1. Cs4HgP2 in R-3m, (11-20)-oriented surface, 9.2 Å thick film: r²SCAN electron affinity 1.70 eV
2. Li2CaI4 in C2/m, (110) surface, 13.0 Å film: HSE electron affinity 2.22 eV
3. ordered BiSbS1.5Se1.5, isolated sheet: r²SCAN (remark: doubtful) electron affinity 4.47 eV
4. gamma-CsPbI3, (010)-oriented surface, 9.5 Å thick film: r²SCAN electron affinity 2.76 eV
5. FrCrSe2, thin film exposing the (11-20) face, about 8 Å thick, orientation given in the ordered crystal's axes, with cesium in place of the outermost francium: HISS electron affinity 2.61 eV
6. VPt3S4Se4, isolated sheet: r²SCAN+rVV10 (remark: doubtful) electron affinity 5.30 eV
7. MgCd2Zn2Se5 in R3m, (11-20) surface, 6.2 Å film: r²SCAN electron affinity 3.71 eV
8. β-SrCN2, (10-10)-oriented surface, 4.6 Å thick film: r²SCAN electron affinity 2.12 eV
9. Ca2MgAsSb in Cmc21, (100) surface, 6.6 Å film: HSE electron affinity 3.34 eV
10. ordered BaSe0.5Te0.5 in R-3m, (11-20)-oriented surface, 19.0 Å thick film: vdW-DF3-opt2 electron affinity 2.77 eV
11. Tl2MnSnCl6 in R-3, (11-20) surface, 3.7 Å film: HSE (remark: not the ground state) electron affinity 3.74 eV
12. CaMgP2Se6, Mg_Se[0] in a sheet, 30 atoms/cell: AM05 (remark: doubtful) electron affinity 4.37 eV